| Formula | Symmetry | Method | Conduction-band effective mass along a [mₑ] | me* along c [mₑ] | Effective electron mass in the b direction [mₑ] |
|---|---|---|---|---|---|
| orthorhombic Ga2Se3 | Imm2 | r2SCAN+rVV10 | 0.14 | 0.17 | 0.22 |